pair of neutral Br and Pd atoms in vacuum, lowest-energy electronic solution found, head-on encounter, energy as E<sub>CM</sub> by scalar-relativistic CCSD(T) (remark: not checked against measurements; less sure, as one determinant describes the pair poorly) => distance of closest approach (at 3000 eV) 0.4644 Å
ferroelectric orthorhombic zirconia, interstitial magnesium by DD-RSH-CAM => distance from the Mg atom to its nearest neighbour, O (charge +2) 1.91 Å, distance from the Mg atom to its nearest neighbour, O (charge 0) 1.92 Å